Within r²SCAN+U, ZnCrSiO₅ (space group P1̄, #2) is found to have a NV (300 K) of 1.3e+20 per cm³, a ΔE to next VB (same spin) of 0.07 eV and an absolute VBM↑–VBM↓ separation of 0.58 eV.
Within DFT (r2SCAN), LaGdV₂O₈ (space group I4̄m2, #119) is found to have a NV (300 K) of 7.3e+20 per cm³, a ΔE to next VB (same spin) of 0.00 eV and an absolute VBM↑–VBM↓ separation of 0.02 eV.
Mn2NbV3O12 (space group C2/m) was studied in r²SCAN+U, where its NV (300 K) equals 3.4e+19 per cm³, its ΔE to next VB (same spin) equals 0.04 eV and its absolute VBM↑–VBM↓ separation equals 1.75 eV.
C₄H₁₆Cl₂CuN₄O₈ (space group P1̄, #2) was studied in r²SCAN+rVV10, where its NV (300 K) equals 8.1e+20 per cm³, its ΔE to next VB (same spin) equals 1.21 eV and its absolute VBM↑–VBM↓ separation equals 0.73 eV.
Within r²SCAN+rVV10, Na₃GdI₃Br₃ (space group R3, #146) is found to have a NV (300 K) of 1.4e+20 per cm³, a ΔE to next VB (same spin) of 0.00 eV and an absolute VBM↑–VBM↓ separation of 0.04 eV.
Within r²SCAN+rVV10, Rb₂YPuSe₄ (space group P2/m, #10) is found to have a NV (300 K) of 1.4e+19 per cm³, a ΔE to next VB (same spin) of 0.21 eV and an absolute VBM↑–VBM↓ separation of 1.22 eV.
Within r²SCAN+rVV10, (NH₄)₃KCu₂Cl₈·4H₂O (space group P4̄, #81) is found to have a NV (300 K) of 4.5e+19 per cm³, a ΔE to next VB (same spin) of 0.13 eV and an absolute VBM↑–VBM↓ separation of 0.11 eV.
Within r²SCAN+U, BiNiO₄ (space group I4₁md, #109) is found to have a NV (300 K) of 3.4e+19 per cm³, a ΔE to next VB (same spin) of 0.25 eV and an absolute VBM↑–VBM↓ separation of 0.32 eV.
KAm(SO₄)₂ (space group P1̄, #2) was studied in DFT (r2SCAN), where its NV (300 K) equals 1e+21 per cm³, its ΔE to next VB (same spin) equals 0.01 eV and its absolute VBM↑–VBM↓ separation equals 1.51 eV.
Within DFT (r2SCAN), Cu₆OF₁₁ (space group P1, #1) is found to have a NV (300 K) of 6.1e+20 per cm³, a ΔE to next VB (same spin) of 0.02 eV and an absolute VBM↑–VBM↓ separation of 0.06 eV.
Within DFT (r2SCAN), Rb₂U₃TcO₁₂ (space group R3̄m, #166) is found to have a NV (300 K) of 9.8e+19 per cm³, a ΔE to next VB (same spin) of 0.00 eV and an absolute VBM↑–VBM↓ separation of 1.22 eV.
Within r²SCAN+U, Y₄MgMn₃O₁₂ (space group P1̄, #2) is found to have a NV (300 K) of 3.4e+19 per cm³, a ΔE to next VB (same spin) of 0.15 eV and an absolute VBM↑–VBM↓ separation of 1.87 eV.
Ga3Cm(BO3)4 (space group R32) was studied in DFT (r2SCAN), where its NV (300 K) equals 3.8e+20 per cm³, its ΔE to next VB (same spin) equals 0.06 eV and its absolute VBM↑–VBM↓ separation equals 0.23 eV.
Within r²SCAN+U, AgZnCrF₆ (space group P3̄1c, #163) is found to have a NV (300 K) of 5.4e+20 per cm³, a ΔE to next VB (same spin) of 0.00 eV and an absolute VBM↑–VBM↓ separation of 0.11 eV.
Co₂OF₃ (space group C2/m, #12) was studied in r²SCAN+U, where its NV (300 K) equals 4.6e+20 per cm³, its ΔE to next VB (same spin) equals 0.06 eV and its absolute VBM↑–VBM↓ separation equals 0.28 eV.
MnW3(PO4)6 (space group R3) was studied in r²SCAN+U, where its NV (300 K) equals 1.2e+21 per cm³, its ΔE to next VB (same spin) equals 0.00 eV and its absolute VBM↑–VBM↓ separation equals 2.12 eV.